DFT results

MEAM (force field) gives MnFe [P4/mmm, tetragonal] a ΔE relative to the CuPt-type structure of -5.89 meV/atom.
LDA (VWN) gives B2 NiAl (remark: doubtful: it includes the strain energy of another functional's geometry) a ΔE relative to the CuPt-type structure of -269.3 meV/atom.